- tetragonal Ta2WB2 (No. 127), (100) facet, slab thickness = 9.1 Å: PBEsol computed bandgap 0.00 eV